Computed values

ordered Hf₀.₂₅Zr₀.₅Ti₀.₂₅O₂ [Amm2]; PBE (remark: doubtful: it includes the strain energy of another functional's geometry); formation enthalpy -3.28 eV atom⁻¹
GeZn3O4 [P4/mmm]; MACE-MPA-0 (machine-learned potential); cell volume per atom 11.2 Å³ per atom